Within r²SCAN, the Cu_Ru substitution at the CSL Σ7 (321)[-111] symmetric tilt boundary in RuAl (CsCl structure) (replacing ruthenium 2.9 Å from the grain-boundary plane, one solute atom for every 1.00 nm²) (remark: not checked against measurements) is found to have an energy of the segregated solute minus that of the solute on a substitutional site in bulk RuAl of 0.12 eV.